Computed values

| formula | symmetry | case | functional | remark | result |
|---|---|---|---|---|---|
| Pd5Zn2As | Pbam | (110) facet | DFT-r2SCAN | - | E_surf 1.23 J/m² |
| CaNb4O8 | Cm | (101) facet | DFT-r2SCAN | - | E_surf 0.87 J/m² |
| TlHoTe2 | R-3m | (0001) facet | r2SCAN+rVV10 | 4f levels left out | ionisation energy 3.82 eV |
| Y6MgFe2 | Immm | - | DFT-r2SCAN | - | specific surface energy of the easiest face in its most favourable termination 0.92 J/m²; work function of the most stable termination of the lowest-energy surface 3.24 eV |
| As2Se2S | C2/m | aluminum interstitial | r2SCAN+rVV10, against HSE06's band edges | - | min(ET − EV, EC − ET) for the deepest defect level 0.53 eV |
| Sc9Ge3N5 | P-62m | - | DFT-r2SCAN | - | ρ_calc 4.50 g/cm3; energy of cohesion 5.75 eV atom⁻¹; total DOS at the Fermi energy 0.296 per eV per atom |
| BiGaO4 | P2/c | - | DFT-r2SCAN | - | B0 174 GPa |
| Ag8CrSn3Te4S8 | Fmm2 | (010) facet | r2SCAN+rVV10 | may be polar | E_surf 0.46 J/m² |
| NiPd3S4 | P42/m | - | RPBE | - | E_ads(O) from RPBE 1.45 eV; OH adsorption energy using the revised PBE functional of Hammer, Hansen and Nørskov 0.68 eV; RPBE-calculated ΔE_ads(O) − ΔE_ads(OH) 0.77 eV |
| inverse spinel Zn2SnO4 | Imma | - | r2SCAN+rVV10 | - | energy separation to the next conduction band at the CBM 3.39 eV; closest approach in energy of the top valence band to the next lower band around the VBM 0.23 eV; minimum eigenvalue of the hole effective-mass tensor 0.78 m_e; energy separation between the VBM and the opposite-spin valence band edge 0.00 eV; splitting between the top two valence bands at the VBM 0.31 eV |
| Dy6MoO12 | R-3 | - | DFT-r2SCAN | - | B0 161 GPa |
| Cs3CdTe3 | C2/m | - | DFT-PBEsol | - | E_f -0.84 eV atom⁻¹ |
| K6PdSi2 | R-3m | (01-15) facet | DFT-r2SCAN | - | work function φ 2.06 eV |
| CdGaSbTe | Pmn21 | - | DFT-r2SCAN | - | ρ_calc 5.63 g/cm3; E_compound − E_competing phases 31 meV atom⁻¹; energy of cohesion 2.55 eV atom⁻¹ |
| Cu2As2O7 | C2/c | (110) surface, slab: large | learned potential, on a structure that it relaxed and DFT didn't | - | H adsorption energy from a machine-learned potential (geometry optimized with that potential, not DFT) -0.68 eV |
| NbSiTe6 | C2/m | - | r2SCAN+rVV10 | - | E_f -0.21 eV atom⁻¹ |
| Li4Ni3Sn5O16 | P1 | - | r2SCAN+U | the magnetic order is undecided | magnetic moment 0.14 μB per atom |
| Sc5Ge3 | P63/mcm | - | a learned potential, on slabs that it relaxed and DFT didn't | - | area-weighted surface energy of the Wulff shape (MLIP-relaxed slabs, no DFT relaxation) 1.68 J/m²; percentage area of the dominant form in the equilibrium habit, from slabs optimised with a machine-learned interatomic potential and not DFT 27 %; Wulff shape flatness (MLIP-relaxed slabs, no DFT relaxation) 1.2; Wulff shape elongation (MLIP-relaxed slabs, no DFT relaxation) 1; ECS sphericity from MLFF-relaxed slabs without DFT relaxation 0.97 |
| Ba6PtTi5O18 | P3m1 | - | DFT-r2SCAN | - | E_f -3.14 eV atom⁻¹ |
| Hg2SeS | P3121 | - | DFT-r2SCAN | - | ρ_calc 7.97 g/cm3; E_compound − E_competing phases 4 meV atom⁻¹; energy of cohesion 1.85 eV atom⁻¹ |
| NbNiOs | P63/mmc | - | r2SCAN+rVV10 | - | E_f -0.30 eV atom⁻¹ |
| La4AsTe7 | P-4m2 | - | r2SCAN+rVV10 | - | computed E_gap 0.00 eV |
| CsPrS2 | R-3m | - | DFT-r2SCAN | - | E_f -2.11 eV atom⁻¹ |
| Ca2BiScO6 | P21/c | - | DFT-r2SCAN | - | computed E_gap 2.69 eV |
| AlHf4N3 | P63/mmc | isolated Nb impurity | DFT-r2SCAN | - | Nb solution enthalpy 0.33 eV; solution enthalpy ΔH_sol of Nb at the solid solubility limit 0.69 eV; lattice volume change per dissolved niobium atom -2.3 Å^3 |
| TiW15Ru48 | Fmm2 | isolated Ti impurity | DFT-r2SCAN | - | solution energy E_sol of the solute -0.47 eV; dopant solution enthalpy ΔH_sol at the solid solubility limit 1.16 eV; solute misfit volume ΔV 0.1 Å^3; solute-vacancy binding energy 0.20 eV |
| Ba4Nb2WO12 | R3m | - | HSE06 with spin-orbit coupling where it matters, over all directions | - | effective mass of electrons 1.30 m_e |
| BeZnSi2P4 | I-4 | - | the study of doping limits (r2SCAN, against HSE06's band edges) | - | n-type doping limit below the conduction band minimum -0.108 eV; p-type doping limit above the VBM 0.10 eV |
| Gd2Os3B5 | C2 | - | DFT-r2SCAN | - | B0 177 GPa |
| MnCo5Al6 | Cmmm | - | DFT-r2SCAN | - | minimum site-exchange energy of two unlike atoms 0.09 eV |
| CsAs2Te4 | P1 | - | DFT-r2SCAN | - | magnetic moment 0.00 μB per atom |
| HgNi8Co3(PO4)8 | P1 | - | r2SCAN+U | - | B0 104 GPa |